Computed values

formula; symmetry; theory; number of electrons in occupied 3p states per Al atom; number of electrons in occupied 5d states per Ta atom; number of electrons in occupied 3p states per S atom; occupied S 3p band centre relative to E_F [eV]
hexagonal AlTa4S8; P6_3/mmc, hexagonal; DFT (r2SCAN); 1.7; 4.0; 4.5; -4.11